crystal  space group  functional  density of states within about 0.2 eV of the Fermi level [states/eV per atom]
Nb2CSe2  R-3m  SCAN+rVV10  0.202